Simulation summary

- WVS3Se (P3m1), +1.5% biaxial strain in the (0001) plane: r2SCAN+D3(BJ) strain along the (0001) plane normal -0.571 %
- Mg$_{2}$Cd$_{3}$S$_{5}$ (R3m), -0.75% biaxial strain in the (0001) plane: DFT-r2SCAN strain along the (0001) plane normal 0.639 %
- B$_{5}$P$_{3}$Sb$_{2}$ (R3m), +3% biaxial strain in the (0001) plane: DFT-r2SCAN strain along the (0001) plane normal -0.631 %
- In2AlP3 (P-3m1), -1% biaxial strain in the (0001) plane: DFT-r2SCAN strain along the (0001) plane normal 0.881 %
- LaTiTaO$_{6}$ (P$\bar{3}$1c), -0.5% biaxial strain in the (0001) plane: DFT-r2SCAN strain along the (0001) plane normal 0.563 %
- Ti$_{3}$Mo$_{2}$ (R$\bar{3}$m), -1% biaxial strain in the (0001) plane: DFT-r2SCAN strain along the (0001) plane normal 0.833 %
- Al$_{4}$P$_{3}$As (R3m), -1% biaxial strain in the (0001) plane: DFT-r2SCAN strain along the (0001) plane normal 0.507 %
- CsYSnCl$_{6}$ (P312), -0.75% biaxial strain in the (0001) plane: DFT-r2SCAN strain along the (0001) plane normal 1.321 %
- Mo$_{2}$P$_{3}$ (P$\bar{6}$m2), +1.5% biaxial strain in the (0001) plane: DFT-r2SCAN strain along the (0001) plane normal -0.805 %
- Nb2V3Fe (R-3m), +3% biaxial strain in the (0001) plane: DFT-r2SCAN strain along the (0001) plane normal -3.248 %
- ScAgO$_{2}$ (P6$_{3}$/mmc), +0.5% biaxial strain in the (0001) plane: DFT-PBEsol strain along the (0001) plane normal -0.249 %
- CuSc2O (R3m), +1.5% biaxial strain in the (0001) plane: DFT-r2SCAN strain along the (0001) plane normal -1.151 %